Computed values

Crystal  Symmetry  System  Theory  WF [eV]
NbMn<sub>4</sub>P<sub>2</sub> (001)  P4<sub>2</sub>/mnm, tetragonal  3.6 Å thick film  DFT (PBEsol)  4.56